First-principles data

Calculations on the breaking of the Si-N bond in a cluster model of SiCN, Si(CH3)(NH2)2-NHSiH3, on reaction with H2F3⁻ in the aqueous phase (associative pathway, 3 additional explicit waters, etchant concentration 1 mol/L) with ωB97M-V/SMD//B3LYP-D4 (remark: this method missed its lab check; probably overstates the barrier, as another protonated group would leave first; ωB97M-V's Si-N barriers are far below those from measured etch rates) yield a gas-phase electronic part of the Gibbs energy barrier at 25 °C of 40.1 kJ/mol, a continuum solvation part of the Gibbs energy barrier at 25 °C of -6.5 kJ/mol, a zero-point part of the Gibbs energy barrier at 25 °C of 1.3 kJ/mol, a thermal enthalpy part of the Gibbs energy barrier at 25 °C of -0.8 kJ/mol and an entropic (-TΔS) part of the Gibbs energy barrier at 25 °C of 1.5 kJ/mol.
Calculations on Ge–Ge bond rupture on OH⁻ attack in aqueous medium (germanium represented by the cluster Ge(GeH3)(OH)2–GeH3) (+1 explicit H2O, [etchant] = 1 M, associative route) with ωB97M-V/SMD//B3LYP-D4 (remark: this method missed its lab check; with so few waters the barrier may be far off; ωB97M-V's barriers for Ge and SiGe are far above those from measured etch rates) yield a gas-phase electronic part of the Gibbs energy barrier at 25 °C of 21.7 kJ/mol, a continuum solvation part of the Gibbs energy barrier at 25 °C of 45.5 kJ/mol, a zero-point part of the Gibbs energy barrier at 25 °C of -14.0 kJ/mol, a thermal enthalpy part of the Gibbs energy barrier at 25 °C of -2.3 kJ/mol and an entropic (-TΔS) part of the Gibbs energy barrier at 25 °C of 6.4 kJ/mol.
With ωB97M-V/SMD//B3LYP-D4, we obtain for the aqueous cleavage of the Ge-N bond of Ge(OH)3-NHGeH3 (a cluster model of germanium oxynitride) by water (3 further explicit waters, in pure water, associative path) (remark: this method missed its lab check) a gas-phase electronic part of the Gibbs energy barrier at 25 °C of -3.7 kJ/mol, a continuum solvation part of the Gibbs energy barrier at 25 °C of 1.8 kJ/mol, a zero-point part of the Gibbs energy barrier at 25 °C of 5.6 kJ/mol, a thermal enthalpy part of the Gibbs energy barrier at 25 °C of -5.2 kJ/mol and an entropic (-TΔS) part of the Gibbs energy barrier at 25 °C of 55.5 kJ/mol.
With ωB97M-V/SMD//B3LYP-D4, we obtain for hydrolytic cleavage of the indium–arsenic bond of the InAs model compound In(OH)2(H2O)-AsH2 by H2O in an aqueous medium (2 extra explicit H2O, pure water, hydrolysis reaction) (remark: this method missed its lab check; the metal has fewer neighbors than in many solids, so may react far more easily than its film; the metal may hold too few waters; ωB97M-V's barriers on metals are below measured ones) a gas-phase electronic part of the Gibbs energy barrier at 25 °C of 159.3 kJ/mol, a continuum solvation part of the Gibbs energy barrier at 25 °C of -43.7 kJ/mol, a zero-point part of the Gibbs energy barrier at 25 °C of -14.2 kJ/mol, a thermal enthalpy part of the Gibbs energy barrier at 25 °C of -2.5 kJ/mol and an entropic (-TΔS) part of the Gibbs energy barrier at 25 °C of 6.2 kJ/mol.
With ωB97M-V/SMD//B3LYP-D4, we obtain for the aqueous cleavage of the Si-N bond of SiF3-NHSi(CH3)3 (a cluster model of SiCN) by water (3 further explicit waters, in pure water, associative path) (remark: this method missed its lab check; rough, as its top isn't a saddle; ωB97M-V's Si-N barriers are far below those from measured etch rates) a gas-phase electronic part of the Gibbs energy barrier at 25 °C of -4.6 kJ/mol, a continuum solvation part of the Gibbs energy barrier at 25 °C of 49.7 kJ/mol, a zero-point part of the Gibbs energy barrier at 25 °C of -14.1 kJ/mol, a thermal enthalpy part of the Gibbs energy barrier at 25 °C of 2.3 kJ/mol and an entropic (-TΔS) part of the Gibbs energy barrier at 25 °C of -5.5 kJ/mol.
With ωB97M-V/SMD//B3LYP-D4, we obtain for the H2O2-induced oxidation in water of the In–P linkage in an In(OH)2(H2O)–PH2 cluster representing InP (2 additional explicit water molecules, 1 M etchant, stepwise oxidation) (remark: this method missed its lab check; B3LYP-D4 and ωB97M-V disagree, so the saddle may be misplaced; probably too high, as this functional overestimates saddles with a long O-O bond; the metal has fewer neighbors than in many solids, so may react far more easily than its film; the metal may hold too few waters; ωB97M-V's barriers on metals are below measured ones) a gas-phase electronic part of the Gibbs energy barrier at 25 °C of 185.7 kJ/mol, a continuum solvation part of the Gibbs energy barrier at 25 °C of -38.2 kJ/mol, a zero-point part of the Gibbs energy barrier at 25 °C of -13.9 kJ/mol, a thermal enthalpy part of the Gibbs energy barrier at 25 °C of 6.2 kJ/mol and an entropic (-TΔS) part of the Gibbs energy barrier at 25 °C of -16.0 kJ/mol.
With ωB97M-V/SMD//B3LYP-D4, we obtain for the aqueous cleavage of the Ge-Ge bond of GeH-Ge at a corner of a ten-atom cage cut from germanium and capped with H, as on a (111) face (a cluster model of germanium) by HF (with 3 extra water molecules treated explicitly, 1 mol L⁻¹ etchant, via a dissociative pathway) (remark: this method missed its lab check; ωB97M-V's barriers for Ge and SiGe are far above those from measured etch rates) a gas-phase electronic part of the Gibbs energy barrier at 25 °C of 223.9 kJ/mol, a continuum solvation part of the Gibbs energy barrier at 25 °C of -79.4 kJ/mol, a zero-point part of the Gibbs energy barrier at 25 °C of -13.0 kJ/mol, a thermal enthalpy part of the Gibbs energy barrier at 25 °C of 7.9 kJ/mol and an entropic (-TΔS) part of the Gibbs energy barrier at 25 °C of 37.7 kJ/mol.
With ωB97M-V/SMD//B3LYP-D4, we obtain for Si–Si scission by aqueous N(CH3)4⁺/OH⁻ in SiH2(OH)-SiH3 (Si cluster model) (reactants plus 3 explicit H2O, preformed etchant complex conc. 1 M, associative mechanism) (remark: this method missed its lab check) a gas-phase electronic part of the Gibbs energy barrier at 25 °C of 34.6 kJ/mol, a continuum solvation part of the Gibbs energy barrier at 25 °C of 11.2 kJ/mol, a zero-point part of the Gibbs energy barrier at 25 °C of 0.9 kJ/mol, a thermal enthalpy part of the Gibbs energy barrier at 25 °C of -4.8 kJ/mol and an entropic (-TΔS) part of the Gibbs energy barrier at 25 °C of 11.3 kJ/mol.
Calculations on the breaking of the Si-O bond in a cluster model of SiO2, Si(OH)2F-OSiH3, on reaction with HF2⁻ in the aqueous phase (associative pathway, 6 additional explicit waters, etchant concentration 1 mol/L) with ωB97M-V/SMD//B3LYP-D4 (remark: this method missed its lab check) yield a gas-phase electronic part of the Gibbs energy barrier at 25 °C of -42.1 kJ/mol, a continuum solvation part of the Gibbs energy barrier at 25 °C of 10.7 kJ/mol, a zero-point part of the Gibbs energy barrier at 25 °C of 11.3 kJ/mol, a thermal enthalpy part of the Gibbs energy barrier at 25 °C of -2.4 kJ/mol and an entropic (-TΔS) part of the Gibbs energy barrier at 25 °C of 59.6 kJ/mol.
Calculations on the attack of aqueous HF on SiH(SiH3)2–H (molecular model of Si) with Si–H bond rupture (no explicit water beyond the model, etchant concentration 1 mol·L⁻¹, direct mechanism, no adduct formed) with ωB97M-V/SMD//B3LYP-D4 (remark: this method missed its lab check) yield a gas-phase electronic part of the Gibbs energy barrier at 25 °C of 142.2 kJ/mol, a continuum solvation part of the Gibbs energy barrier at 25 °C of -3.9 kJ/mol, a zero-point part of the Gibbs energy barrier at 25 °C of 1.5 kJ/mol, a thermal enthalpy part of the Gibbs energy barrier at 25 °C of -2.2 kJ/mol and an entropic (-TΔS) part of the Gibbs energy barrier at 25 °C of 31.7 kJ/mol.
With ωB97M-V/SMD//B3LYP-D4, we obtain for the aqueous Si-N bond scission in Si(SiH3)3-NHSiH3, a silicon-rich nitride cluster, by H3PO4 (1 M etchant, +3 explicit H2O, direct reaction, no adduct formed) (remark: this method missed its lab check; rough, as its top isn't a saddle; ωB97M-V's Si-N barriers are far below those from measured etch rates) a gas-phase electronic part of the Gibbs energy barrier at 25 °C of 51.0 kJ/mol, a continuum solvation part of the Gibbs energy barrier at 25 °C of -69.1 kJ/mol, a zero-point part of the Gibbs energy barrier at 25 °C of 15.1 kJ/mol, a thermal enthalpy part of the Gibbs energy barrier at 25 °C of -1.5 kJ/mol and an entropic (-TΔS) part of the Gibbs energy barrier at 25 °C of 61.1 kJ/mol.
With ωB97M-V/SMD//B3LYP-D4, we obtain for acid attack by aqueous H3O⁺ on the silicon nitride model cluster SiF3-NHSiH3 with hydrolysis of its Si–N bond (no further explicit waters, etchant at 1 mol/L, associative path) (remark: this method missed its lab check; with so few waters the barrier may be far off; ωB97M-V's Si-N barriers are far below those from measured etch rates) a gas-phase electronic part of the Gibbs energy barrier at 25 °C of 130.9 kJ/mol, a continuum solvation part of the Gibbs energy barrier at 25 °C of -27.8 kJ/mol, a zero-point part of the Gibbs energy barrier at 25 °C of -9.9 kJ/mol, a thermal enthalpy part of the Gibbs energy barrier at 25 °C of 0.8 kJ/mol and an entropic (-TΔS) part of the Gibbs energy barrier at 25 °C of -3.2 kJ/mol.
With ωB97M-V/SMD//B3LYP-D4, we obtain for the HCl-assisted H2O2 oxidation of the Si-Si bond of the Si model cluster SiH(SiH3)(OH)-SiH3 in aqueous solution (3 additional explicit water molecules, 1 M preassociated etchant, stepwise oxidation) (remark: this method missed its lab check) a gas-phase electronic part of the Gibbs energy barrier at 25 °C of 112.7 kJ/mol, a continuum solvation part of the Gibbs energy barrier at 25 °C of -58.0 kJ/mol, a zero-point part of the Gibbs energy barrier at 25 °C of -1.5 kJ/mol, a thermal enthalpy part of the Gibbs energy barrier at 25 °C of 3.4 kJ/mol and an entropic (-TΔS) part of the Gibbs energy barrier at 25 °C of 43.1 kJ/mol.
With ωB97M-V/SMD//B3LYP-D4, we obtain for water-induced Si–O bond rupture facilitated by aqueous H3PO4 in the organosilicate low-k model compound Si(CH3)2(OH)-OH (1 M etchant, +3 explicit H2O, direct reaction, no adduct formed) (remark: this method missed its lab check) a gas-phase electronic part of the Gibbs energy barrier at 25 °C of 7.8 kJ/mol, a continuum solvation part of the Gibbs energy barrier at 25 °C of 16.2 kJ/mol, a zero-point part of the Gibbs energy barrier at 25 °C of 8.5 kJ/mol, a thermal enthalpy part of the Gibbs energy barrier at 25 °C of 1.0 kJ/mol and an entropic (-TΔS) part of the Gibbs energy barrier at 25 °C of 49.9 kJ/mol.
Calculations on aqueous Si–O hydrolysis (cluster: SiF3-OSiH3, model for: SiO2, reagent: H2O, assisting species: HF) (associative pathway, 3 additional explicit waters, etchant concentration 1 mol/L) with ωB97M-V/SMD//B3LYP-D4 (remark: this method missed its lab check; another of the molecules may react from a side branch more easily) yield a gas-phase electronic part of the Gibbs energy barrier at 25 °C of 2.8 kJ/mol, a continuum solvation part of the Gibbs energy barrier at 25 °C of -19.4 kJ/mol, a zero-point part of the Gibbs energy barrier at 25 °C of 3.3 kJ/mol, a thermal enthalpy part of the Gibbs energy barrier at 25 °C of -2.5 kJ/mol and an entropic (-TΔS) part of the Gibbs energy barrier at 25 °C of 59.4 kJ/mol.
With ωB97M-V/SMD//B3LYP-D4, we obtain for Si–O bond cleavage in SiH(GeH3)2-OH (a cluster model of SiGe) by F⁻ in aqueous solution (associative pathway, 3 additional explicit waters, etchant concentration 1 mol/L) (remark: this method missed its lab check; rough, as its top isn't a saddle) a gas-phase electronic part of the Gibbs energy barrier at 25 °C of -43.5 kJ/mol, a continuum solvation part of the Gibbs energy barrier at 25 °C of 66.5 kJ/mol, a zero-point part of the Gibbs energy barrier at 25 °C of 8.0 kJ/mol, a thermal enthalpy part of the Gibbs energy barrier at 25 °C of -2.4 kJ/mol and an entropic (-TΔS) part of the Gibbs energy barrier at 25 °C of 60.1 kJ/mol.